Ba6PbSn2 (P-62m)
functional: r²SCAN+rVV10
density ρ: 5.36 g/cc
decomposition energy (negative if stable): 34 meV atom⁻¹
cohesive energy of the solid: 3.34 eV atom⁻¹
electronic density of states at the Fermi level N(E_F): 0.02 per eV per atom

intermetallic UNb3 (P4/mmm)
functional: GGA-PBE
enthalpy of formation: 0.22 eV atom⁻¹

thallium scandium fluoride (Tl3ScF6) (Cc)
functional: r2SCAN meta-GGA
electronic contribution to the dielectric constant from r2SCAN: 3.28

lithium strontium germanide (Li2SrGe) (Pmmn)
functional: GGA-PBE
enthalpy of formation: -0.43 eV atom⁻¹

TlCoF6 (Fm-3m)
functional: HSE06 hybrid DFT
largest atomic magnetic moment: 3.18 μ_B
magnetic polarization J: 0.00 T
energy advantage of parallel spin alignment over the best alternative arrangement: -22 meV per magnetic atom

zinc hafnium oxide (ZnHfO3) (R-3)
functional: HSE06 hybrid DFT
computed VBM–CBM gap: 5.69 eV

K2MgCd3Bi4 (P-4m2)
functional: r²SCAN+rVV10
enthalpy of formation: -0.30 eV atom⁻¹

Lu3PS3 (Pm-3m)
functional: r2SCAN meta-GGA
enthalpy of formation: -2.07 eV atom⁻¹